First-principles data

With PBE, we obtain for In2GaAlO6 (R3) (+0.8% biaxial strain in the (0001) plane) a calculated band gap of 1.8 eV.
Calculations on rutile GeO2 with PBE (remark: doubtful) yield a calculated band gap of 1.2 eV. When it is measured, the band gap is 4.6 eV (rutile).
Calculations on In2Ga6Se5S3 (P3m1) with RPBE+D3 yield a calculated band gap of 0.9 eV.
Calculations on Zr4CAs4 (I4/mmm) (at 3 GPa) with PBEsol yield a calculated band gap of 0.0 eV.
Calculations on CrFePt2 (P4/mmm) with r²SCAN yield a calculated band gap of 0.0 eV.
With PBEsol, we obtain for Sr2PtSeO6 (C2/m) a calculated band gap of 2.0 eV.
Calculations on MnPtPd2Fe4 (Pmmm) with LDA (VWN) yield a calculated band gap of 0.0 eV.
Calculations on Ti3Nb2C2N3 (R3m) with SCAN yield a calculated band gap of 0.0 eV.